r2SCAN predicts that TiFe4Zn intermetallic (#216) has a net spin moment of 1.27 μB per atom.

r2SCAN predicts that CaYCuAu intermetallic (#38) has an E_f of -0.52 eV/atom.

r2SCAN gives Mg4Rh3Pt (I4/mmm) an incompressibility of 131 GPa.

r2SCAN gives Y2Zn2Al (Immm) a cell volume per atom of 21.4 Å³/atom.

r2SCAN gives Yb2ScSbO6 (#14) a Sb 5s PDOS per atom integrated over occupied states of 0.8, a Sb 5s-band center vs. E_F (occupied states) of -10.87 eV, a Sb 5p PDOS per atom integrated over occupied states of 1.1, a Sb 5p-band center vs. E_F (occupied states) of -8.46 eV, an O 2p PDOS per atom integrated over occupied states of 5.0 and an O 2p-band center vs. E_F (occupied states) of -6.18 eV.

r2SCAN predicts that RhPd2Cu9 intermetallic (#123) has an imaginary part of the dielectric constant due to interband transitions at 3 eV of 11 and an imaginary part of the dielectric constant due to interband transitions at 5 eV of 5.9.

r2SCAN predicts that LaIr4Ge6 (I-42m) has a real part of the dielectric function at 633 nm of 16 and an imaginary part of the dielectric constant at a wavelength of 633 nm of 11.

r2SCAN+rVV10 gives the barium lanthanum platinum telluride BaLaPtTe3 (#63) a minimum platinum–tellurium bond distance d_min of 2.66 Å, a minimum lanthanum–tellurium bond distance d_min of 3.12 Å and a minimum barium–tellurium bond distance d_min of 3.44 Å.